Computed values

With r2SCAN, we obtain for TaMnCoRu (space group F-43m) a density of states at the Fermi level of 0.25 per eV per atom.

With r2SCAN, we obtain for Mg₄NiRh (space group P4/mmm) a density of states at the Fermi level of 0.35 per eV per atom.

Calculations on SbSe (space group P-3m1) with r2SCAN+rVV10 yield a density of states at the Fermi level of 0.032 per eV per atom.

With r2SCAN, we obtain for Zr6PtSb2 (space group P-62m) a density of states at the Fermi level of 0.65 per eV per atom.

Calculations on Mg₄RhPtIn₂ (space group P6̄m2) with r2SCAN yield a density of states at the Fermi level of 0.47 per eV per atom.

With r2SCAN, we obtain for Mn₄FeCo₁₀Ge₅ (space group R3̄m) a density of states at the Fermi level of 0.26 per eV per atom.

Calculations on Mg2NbRh4In (space group P4/mmm) with r2SCAN yield a density of states at the Fermi level of 0.25 per eV per atom.

Calculations on YMgRh₄Ga₂ (space group P4/mmm) with r2SCAN yield a density of states at the Fermi level of 0.26 per eV per atom.

With r2SCAN, we obtain for YIrAl4 (space group Cmcm) a density of states at the Fermi level of 0.29 per eV per atom.

Calculations on LaCuSb (space group P6̄m2) with r2SCAN yield a density of states at the Fermi level of 0.73 per eV per atom.

With r2SCAN+U, we obtain for Ruddlesden-Popper Sr₄Fe₃O₁₀ a density of states at the Fermi level of 0.10 per eV per atom.

With r2SCAN, we obtain for Tm₂Fe₁₇C₃ (space group R3̄m) a density of states at the Fermi level of 0.52 per eV per atom.

Calculations on Mo₂CrRh₉ (space group P4/mmm) with r2SCAN yield a density of states at the Fermi level of 0.74 per eV per atom.

With r2SCAN, we obtain for CrAu₈Ga₂ (space group C2/m) a density of states at the Fermi level of 0.28 per eV per atom.

With r2SCAN, we obtain for Hf₅Re₂₄ (space group I4̄3m) a density of states at the Fermi level of 0.78 per eV per atom.

With r2SCAN, we obtain for Y₃CuAu₂Cd₂In (space group Amm2) a density of states at the Fermi level of 0.65 per eV per atom.

Calculations on BaMgAg2Zn2 (space group P-3m1) with r2SCAN yield a density of states at the Fermi level of 0.50 per eV per atom.

With r2SCAN+rVV10, we obtain for La₄Pt₂I₃ (space group P3̄m1) a density of states at the Fermi level of 0.73 per eV per atom.

With r2SCAN+U, we obtain for BaLaNiO₄ (space group I4mm) a density of states at the Fermi level of 0.12 per eV per atom.

With r2SCAN, we obtain for Mn2RuIr (space group P4/mmm) a density of states at the Fermi level of 0.70 per eV per atom.

Calculations on Sc2Al3Ge (space group R-3m) with r2SCAN yield a density of states at the Fermi level of 0.31 per eV per atom.

Calculations on Sc₈Co₂In (space group C2/m) with r2SCAN yield a density of states at the Fermi level of 0.78 per eV per atom.

With r2SCAN, we obtain for Gd₂InGe₂ (space group P4/mbm) a density of states at the Fermi level of 0.50 per eV per atom.

Calculations on ZnNb₆S₈ (space group P3̄) with r2SCAN yield a density of states at the Fermi level of 0.35 per eV per atom.

With r2SCAN, we obtain for Nb₆O₁₃ (space group C2/m) a density of states at the Fermi level of 0.35 per eV per atom.

Calculations on PuAgSn (space group P6₃/mmc) with r2SCAN yield a density of states at the Fermi level of 1.20 per eV per atom.

Calculations on Cu3SbSe4 (space group I-42m) with r2SCAN yield a density of states at the Fermi level of 0.24 per eV per atom.

Calculations on PdCu₁₄Si (space group Amm2) with r2SCAN yield a density of states at the Fermi level of 0.31 per eV per atom.

Calculations on ScPdZn₁₁ (space group C2/m) with r2SCAN yield a density of states at the Fermi level of 0.36 per eV per atom.

With r2SCAN, we obtain for ScMgCu4Al2 (space group P4/mmm) a density of states at the Fermi level of 0.30 per eV per atom.

Calculations on EuRuTeO₆ (space group P3̄1c) with r2SCAN yield a density of states at the Fermi level of 0.52 per eV per atom.

Calculations on Pd₆AgZn₂ (space group Fmmm) with r2SCAN yield a density of states at the Fermi level of 0.42 per eV per atom.